[GGA-PBEsol] monoclinic NiAu2 (space group C2/m): V/N = 14.8 A^3/atom